First-principles data

r²SCAN predicts that Tl2GeBr2F2 [I4/mmm] has a calculated minimum direct band gap with spin-orbit coupling of 2.81 eV.
r²SCAN gives ZrNi4Sn [F-43m, cubic] a formation energy from the elements of -0.36 eV/atom.